Computed values

| Crystal | Space group | Theory | Result |
|---|---|---|---|
| Th3Sb2N2 | C2/m | r2SCAN | nearest neighbours (Th–N) 2.34 Å; nearest neighbours (Th–Sb) 3.15 Å |
| CuMnCr4S8 | F-43m | r2SCAN | nearest neighbours (Cu–S) 2.29 Å; nearest neighbours (Mn–S) 2.34 Å; nearest neighbours (Cr–S) 2.40 Å |
| AgRhGeS4 | Imma | r2SCAN | nearest neighbours (Rh–S) 2.37 Å; nearest neighbours (Ge–S) 2.39 Å; nearest neighbours (Ag–S) 2.45 Å |
| kiddcreekite Cu6SnWS8 | - | r2SCAN | nearest neighbours (W–S) 2.26 Å; nearest neighbours (Cu–S) 2.30 Å; nearest neighbours (Sn–S) 2.44 Å |